First-principles data

Compound & Space group & System & Functional & Remark & Result \\
\hline
L12 ScAl3 & Pm-3m & Sc 2p3/2 core level & HSE06 & - & binding energy from the Fermi level 397.82 eV \\
MgCu2-type ZrW$_{2}$ & - & W 4f core level, reference: tungsten, in space group 229 & r2SCAN & - & binding energy from the Fermi level 30.63 eV; binding energy shift -0.77 eV; initial state part of the shift -0.68 eV; screening part of the shift -0.09 eV \\
cubic zirconium mononitride & - & N 1s core level & HSE06 & - & binding energy from the Fermi level 397.05 eV \\
CaLaPd & #107 & Pd 3d5/2 core level & HSE06 & - & binding energy from the Fermi level 334.30 eV \\
MoRuP & Pnma & Mo 3d core level, reference: molybdenum, in space group 229 & r2SCAN & - & binding energy from the Fermi level 227.63 eV; binding energy shift -0.27 eV; initial state part of the shift 0.08 eV; screening part of the shift -0.34 eV \\
Ti$_{3}$Ge & #82 & Ti 2p core level, reference: titanium, in space group 194 & r2SCAN & - & binding energy from the Fermi level 453.45 eV; binding energy shift -0.35 eV; initial state part of the shift -0.21 eV; screening part of the shift -0.14 eV \\
Bi$_{6}$RuO$_{12}$ & #2 & Ru 3d core level, reference: ruthenium, in space group 194 & r2SCAN & - & binding energy from the Fermi level 281.89 eV; binding energy shift 1.89 eV; initial state part of the shift 1.92 eV; screening part of the shift -0.03 eV \\
Li$_{2}$HgPb$_{5}$ & #63 & Pb 4f core level, reference: lead, in space group 225 & r2SCAN & - & binding energy from the Fermi level 136.73 eV; binding energy shift -0.17 eV; initial state part of the shift -0.10 eV; screening part of the shift -0.07 eV \\
CaNi$_{2}$As$_{2}$ & #139 & Ni 2p core level, reference: NiAl, in space group 221 & r2SCAN & - & binding energy from the Fermi level 852.44 eV; binding energy shift -0.36 eV; initial state part of the shift -0.26 eV; screening part of the shift -0.11 eV \\
Y$_{3}$MgO & #221 & O 1s core level & HSE06 & - & binding energy from the Fermi level 530.71 eV \\
Cu$_{2}$GeTe$_{3}$ (copper germanium telluride) & #44 & Te 3d core level, reference: NiTe2, in space group 164 & r2SCAN & - & binding energy from the Fermi level 572.97 eV; binding energy shift 0.35 eV; initial state part of the shift -0.14 eV; screening part of the shift 0.49 eV \\
TaAs (tantalum arsenide) & #109 & As 3d5/2 core level & HSE06 & The crystal has few states at the Fermi level, so the lifted electron may raise that level in the supercell, and the energy with it. In r2SCAN such crystals' lines lay up to 0.8 eV above those with the electron taken out & binding energy from the Fermi level 40.88 eV \\
Sc4O & Cmce & O 1s core level, reference: IrO2, in space group 136 & r2SCAN & - & binding energy from the Fermi level 531.21 eV; binding energy shift 1.21 eV; initial state part of the shift 0.73 eV; screening part of the shift 0.48 eV \\
Ti2AlC MAX phase & P63/mmc & Al 2p core level, reference: aluminium, in space group 225 & r2SCAN & - & binding energy from the Fermi level 71.80 eV; binding energy shift -0.90 eV; initial state part of the shift -1.03 eV; screening part of the shift 0.13 eV \\
Bi$_{2}$Ir$_{2}$O$_{7}$ (bismuth iridate) & #227 & O 1s core level, reference: IrO2, in space group 136 & r2SCAN & - & binding energy from the Fermi level 529.56 eV; binding energy shift -0.44 eV; initial state part of the shift -0.53 eV; screening part of the shift 0.09 eV \\
Co$_{3}$Si & #194 & Si 2p core level, reference: silicon, in space group 227 & r2SCAN & - & binding energy from the Fermi level 99.52 eV; binding energy shift 0.73 eV; initial state part of the shift 0.90 eV; screening part of the shift -0.17 eV \\